* hexagonal CaZnGe (P-6m2, #187): r²SCAN real part of the dielectric function at 633 nm 20, absorptive part ε2 of the complex permittivity for 633 nm light 20